Simulation summary

r2SCAN meta-GGA gives Ni2Pd3 (C2/c) a states at the Fermi level of 0.87 per eV per atom.